With detailed balance with unit sticking on r2SCAN+rVV10//rev-vdW-DF2, we obtain for ZrI4 adsorbate on D0₂₃-type ZrAl3(110), Al termination (remark: the same calculation in rev-vdW-DF2 missed its lab check on binding energies) a base-10 logarithm of the desorption rate constant in s⁻¹ at 200 °C of -12.1, a base-10 logarithm of the desorption rate constant in s⁻¹ at 300 °C of -6.9 and a base-10 logarithm of the desorption rate constant in s⁻¹ at 400 °C of -3.3.
With detailed balance with unit sticking on rev-vdW-DF2, we obtain for PH3 on the (100) surface of rhodium (remark: this method missed its lab check on binding energies) a base-10 logarithm of the desorption rate constant in s⁻¹ at 200 °C of -2.5, a base-10 logarithm of the desorption rate constant in s⁻¹ at 300 °C of 0.6 and a base-10 logarithm of the desorption rate constant in s⁻¹ at 400 °C of 2.7.
Calculations on surface-bound CH3CH2NCH2 on aluminum-terminated Ni2Al3(10-11) with detailed balance with unit sticking on RPBE//rev-vdW-DF2 (remark: the same calculation in rev-vdW-DF2 missed its lab check on binding energies) yield a base-10 logarithm of the desorption rate constant in s⁻¹ at 200 °C of 0.6, a base-10 logarithm of the desorption rate constant in s⁻¹ at 300 °C of 3.6 and a base-10 logarithm of the desorption rate constant in s⁻¹ at 400 °C of 5.7.
With detailed balance with unit sticking on rev-vdW-DF2, we obtain for surface-bound AlH2(CH3) on aluminum-terminated NiAl(100) (remark: this method missed its lab check on binding energies) a base-10 logarithm of the desorption rate constant in s⁻¹ at 200 °C of -11.5, a base-10 logarithm of the desorption rate constant in s⁻¹ at 300 °C of -6.6 and a base-10 logarithm of the desorption rate constant in s⁻¹ at 400 °C of -3.2.
With detailed balance with unit sticking on RPBE//rev-vdW-DF2, we obtain for CpH(ads) on Ir(100) (remark: the same calculation in rev-vdW-DF2 missed its lab check on binding energies) a base-10 logarithm of the desorption rate constant in s⁻¹ at 200 °C of 2.1, a base-10 logarithm of the desorption rate constant in s⁻¹ at 300 °C of 5.0 and a base-10 logarithm of the desorption rate constant in s⁻¹ at 400 °C of 7.0.